DFT results

We ran r2SCAN+rVV10 on a free-standing (100) slab of tetragonal (P42/nmc) HfO₂ with 12 cation layers (hkl relative to a 3.6 Å × 3.6 Å × 5.2 Å cell, unpassivated) (remark: not checked against measurements; it may have no barrier to the lower form; only metastable; the k-mesh can miss a band edge) and found that its ionization potential (IP) at the face with the higher vacuum level is 6.15 eV, its ionization potential (IP) at the face with the lower vacuum level is 5.18 eV, its E_vac − E_CBM at the surface with the higher vacuum level is 2.61 eV, its electron affinity of the surface with the lower vacuum level is 1.65 eV and its theoretical bandgap (counting any surface states) is 3.54 eV.
When a Pca2_1 ZrO₂ (011) slab in vacuum (7 cation layers) (uncapped clean surfaces, c-axis polar) is calculated with r2SCAN+rVV10 (remark: the same calculation in HSE06 missed its lab check; it may have no barrier to the lower form; only metastable; the k-mesh can miss a band edge), the ionisation potential from the bulk valence band maximum at the positively polarised face is 5.43 eV and the depth of the bulk valence band maximum below the vacuum level of the negative polar face is 7.05 eV.
We ran one-shot HSE06 on r2SCAN+rVV10 orbitals and geometries on a Pca2_1 Hf₀.₅Zr₀.₅O₂ (001) slab in vacuum (4 cation layers) (P along c, Hf and Zr ordered on alternate planes, 1×2 in-plane supercell, transfer of 1 O²⁻ per 53 Å² from the negative side to the positive side) (remark: this method missed its lab check; it may have no barrier to the lower form; only metastable; the k-mesh can miss a band edge) and found that its ionisation potential from the bulk valence band maximum at the positively polarised face is 9.18 eV and its depth of the bulk valence band maximum below the vacuum level of the negative polar face is 8.45 eV.